Calculated properties

compound & case & functional & remark & mean absolute ¹¹⁵In quadrupolar coupling constant C_Q over all sites [MHz] & ⟨abs(C_Q)⟩ of ¹¹⁵In over the 6 sites with 5 In–O bonds each [MHz] & ⟨abs(C_Q)⟩ of ¹¹⁵In over the 6 sites with 6 In–O bonds each [MHz] \\
\hline
amorphous indium gallium zinc oxide with an atomic ratio of In:Ga:Zn = 1:3:2 & 12 In atoms, defect-free, quenched sample 2 & LAK on r²SCAN geometries & such values missed their lab check, which had only other elements; a learned potential made the glass & 206 & 219 & 193 \\